Q: What does DFT-r2SCAN give for the Sc-Mg-Au compound ScMg2Au8 (space group C2/m, no. 12)?
A: The absorption of a small sphere in water (400 to 700 nm) is 18 μm²/μm³ and the absorption of a small sphere in water (700 to 1350 nm) is 3.6 μm²/μm³.

Task: estimate the DFT-r2SCAN result for the V-Ni-Pt compound V2Ni4Pt3 (space group C2/m, no. 12).
Answer: absorption of a small sphere in water (400 to 700 nm) 8.1 μm²/μm³ and absorption of a small sphere in water (700 to 1350 nm) 2.2 μm²/μm³

Task: estimate the DFT-r2SCAN result for Mn3Ni4Ga (space group I4/mmm).
Answer: absorption of a small sphere in water (400 to 700 nm) 18 μm²/μm³ and absorption of a small sphere in water (700 to 1350 nm) 7.5 μm²/μm³

Task: estimate the DFT-r2SCAN result for the Ag-Zn-Ga compound Ag4Zn5Ga2 (space group P2/m, no. 10).
Answer: absorption of a small sphere in water (400 to 700 nm) 9.5 μm²/μm³ and absorption of a small sphere in water (700 to 1350 nm) 2.3 μm²/μm³

Q: What does DFT-r2SCAN give for AgAu3Sn2 (space group Cmcm)?
A: The absorption of a small sphere in water (400 to 700 nm) is 15 μm²/μm³ and the absorption of a small sphere in water (700 to 1350 nm) is 3.3 μm²/μm³.

Task: estimate the DFT-r2SCAN result for the Sc-Ga-Al compound ScGa6Al2 (space group P21/c, no. 14).
Answer: absorption of a small sphere in water (400 to 700 nm) 8.1 μm²/μm³ and absorption of a small sphere in water (700 to 1350 nm) 2.1 μm²/μm³

Task: estimate the DFT-r2SCAN result for the Sr-Ag-Al compound Sr3AgAl4 (space group Pmmn, no. 59).
Answer: absorption of a small sphere in water (400 to 700 nm) 19 μm²/μm³ and absorption of a small sphere in water (700 to 1350 nm) 5.5 μm²/μm³

Task: estimate the DFT-r2SCAN result for the Zr-Pd-Zn compound Zr6PdZn (space group I4/mmm, no. 139).
Answer: absorption of a small sphere in water (400 to 700 nm) 16 μm²/μm³ and absorption of a small sphere in water (700 to 1350 nm) 3.6 μm²/μm³

Task: estimate the DFT-r2SCAN result for the Sc-Ag-Au compound Sc3Ag3Au2 (space group P-62m, no. 189).
Answer: absorption of a small sphere in water (400 to 700 nm) 25 μm²/μm³ and absorption of a small sphere in water (700 to 1350 nm) 6.0 μm²/μm³

Task: estimate the DFT-r2SCAN result for the Co-Ni compound CoNi (space group C2/m, no. 12).
Answer: absorption of a small sphere in water (400 to 700 nm) 12 μm²/μm³ and absorption of a small sphere in water (700 to 1350 nm) 3.6 μm²/μm³

Q: What does DFT-r2SCAN give for the palladium gold sulfide Pd6Au5S (space group Immm, no. 71)?
A: The absorption of a small sphere in water (400 to 700 nm) is 18 μm²/μm³ and the absorption of a small sphere in water (700 to 1350 nm) is 4.4 μm²/μm³.

Q: What does DFT-r2SCAN give for the Ti-Cr-Co compound Ti2CrCo (space group Fm-3m, no. 225)?
A: The absorption of a small sphere in water (400 to 700 nm) is 13 μm²/μm³ and the absorption of a small sphere in water (700 to 1350 nm) is 4.5 μm²/μm³.